DFT results

With r2SCAN+U, we obtain for MnCdO3 (space group R-3c, No. 167) a volume of 10 Å3/atom.
With G0W0 with the Bethe-Salpeter equation (from r2SCAN), we obtain for ThPdBa2O6 (space group R-3, No. 148) a calculated optical band gap (G0W0-BSE) of 2.75 eV, a lowest G₀W₀-BSE excitation energy at Q = 0 of 2.78 eV and a S1 exciton binding energy on the G₀W₀ band structure of 0.71 eV.
Calculations on CoAl2Si (space group P21/c) with DFT-r2SCAN yield a calculated band-gap energy of 0.0 eV.
With DFT-r2SCAN, we obtain for WTi5B9 (space group Cmcm, No. 63) a volume of 9 Å3/atom.
Calculations on PdHgNa4O3 (space group P4/mmm, No. 123) (double counting: following, bands: pbesol, kelvin: 600) with PBEsol+DMFT at 600 K, paramagnetic yield a band gap of the paramagnetic state from DMFT of 0.0 eV, a DMFT mass renormalization of 1.04, a DMFT-calculated electronic heat capacity coefficient per f.u. of 12.9 mJ/(mol K²), a largest screened local moment along one axis from paramagnetic DMFT of 0.11 μ_B and a largest instantaneous local magnetic moment along one axis from DMFT of 0.88 μ_B.
Calculations on SnAl2ZnO6 (space group P21/c, No. 14) with r2SCAN+rVV10 yield a magnetic moment of 0.0 μB per atom.
With r2SCAN+rVV10, we obtain for Li12Mo6O25 (space group P1, No. 1) (no spin) an enthalpy of formation of -2.3 eV atom⁻¹.
Calculations on InNiO3 (space group P4/mbm, No. 127) with r2SCAN+U yield a volume of 10 Å3/atom.
Calculations on V2Ta4Sr6BaO21 (space group C2, No. 5) with DFT-r2SCAN yield an incompressibility of 134 GPa.
With DFT-r2SCAN, we obtain for MnCa7O8 (space group R-3m, No. 166) a volume of 13 Å3/atom.
Calculations on TiCuNd2O6 (space group P21/c, No. 14) with a test of r2SCAN's magnetic order (no splitting calculated) yield a mean altermagnetic spin-splitting energy calculated with the HSE06 hybrid functional of 0.000 eV.
With DFT-r2SCAN, we obtain for Y2Ca3Sb4 (space group P41, No. 76) a volume of 30 Å3/atom.
With DFT-r2SCAN, we obtain for Mn2Pt (space group I41/amd) a modulus of rigidity (G) of 77 GPa and a tensile modulus of 195 GPa.
Calculations on the (100) surface of TiMnRuGa (space group F-43m) with r2SCAN+rVV10 yield a surface energy of 2.3 J/m².
With HSEsol, we obtain for CdBaAs2 (space group Imm2, No. 44) an enthalpy of formation of -0.8 eV atom⁻¹.
With DFT-r2SCAN, we obtain for the (021) surface of Li2Hf2IrPtAlSn (space group Cc) (remark: may be polar) a surface energy of 1.7 J/m².